Calculated properties

Within r2SCAN, ScPt7 (Fm-3m, cubic) is found to have a shear modulus of 71 GPa and an elastic modulus of 195 GPa.

Within r2SCAN+rVV10, Li4GeSe4 (Pnma, orthorhombic) is found to have a shear modulus of 14 GPa and an elastic modulus of 36 GPa.

Within r2SCAN, Hg2Mn2O7 (Fd-3m, cubic) is found to have a shear modulus of 72 GPa and an elastic modulus of 190 GPa.

Within r2SCAN, HoPt3 (Pm-3m) is found to have a shear modulus of 80 GPa and an elastic modulus of 212 GPa.

Li3SbS4 (I-42m, tetragonal) was studied in r2SCAN+rVV10, where its shear modulus equals 14 GPa and its elastic modulus equals 37 GPa.

SrPb4Bi5Cu5O10Se5 (P4/n) was studied in r2SCAN+rVV10, where its shear modulus equals 26 GPa and its elastic modulus equals 67 GPa.

Within r2SCAN, Ca7Co8N8 (P-4m2) is found to have a shear modulus of 52 GPa and an elastic modulus of 131 GPa.

Within r2SCAN, Lu15In4HfN20 (R3m, rhombohedral) is found to have a shear modulus of 131 GPa and an elastic modulus of 320 GPa.

Within r2SCAN, La2HfO5 (Pnma, orthorhombic) is found to have a shear modulus of 63 GPa and an elastic modulus of 166 GPa.

Mg4B6O13 (I-43m, cubic) was studied in r2SCAN, where its shear modulus equals 93 GPa and its elastic modulus equals 238 GPa.

Within r2SCAN, BiInO4 (P2/c) is found to have a shear modulus of 59 GPa and an elastic modulus of 156 GPa.

Ge31ReTe8Se24 (R3m, rhombohedral) was studied in r2SCAN+rVV10, where its shear modulus equals 22 GPa and its elastic modulus equals 55 GPa.

Within r2SCAN+rVV10, Y5N4F2 (P-3m1, trigonal) is found to have a shear modulus of 94 GPa and an elastic modulus of 232 GPa.

Within r2SCAN, Sr2CoVAsO3 (P4/nmm, tetragonal) is found to have a shear modulus of 59 GPa and an elastic modulus of 150 GPa.

Within r2SCAN+rVV10, GaTeI (Pnma) is found to have a shear modulus of 11 GPa and an elastic modulus of 27 GPa.

Within r2SCAN, Sc2TaPd9 (P4/mmm, tetragonal) is found to have a shear modulus of 86 GPa and an elastic modulus of 222 GPa.

Mg3AlSb2P (C222_1, orthorhombic) was studied in r2SCAN+rVV10, where its shear modulus equals 29 GPa and its elastic modulus equals 73 GPa.

InAlN2 (P1, triclinic) was studied in r2SCAN+rVV10, where its shear modulus equals 86 GPa and its elastic modulus equals 221 GPa.

Within r2SCAN, TaPt4Zn3 (P4/mmm) is found to have a shear modulus of 83 GPa and an elastic modulus of 220 GPa.

Li3Ca2PN4 (P2_1/m, monoclinic) was studied in r2SCAN, where its shear modulus equals 73 GPa and its elastic modulus equals 174 GPa.

Within r2SCAN, MgPd2Ga (Fm-3m) is found to have a shear modulus of 33.8 GPa and an elastic modulus of 93.5 GPa.

Within r2SCAN+U, Ca7Mn8Si17O48 (P1, triclinic) is found to have a shear modulus of 55 GPa and an elastic modulus of 138 GPa.

Sc2SnS4 (Cmcm, orthorhombic) was studied in r2SCAN, where its shear modulus equals 33 GPa and its elastic modulus equals 85 GPa.

Within r2SCAN, Ni3BeSi2 (Pnma) is found to have a shear modulus of 90 GPa and an elastic modulus of 231 GPa.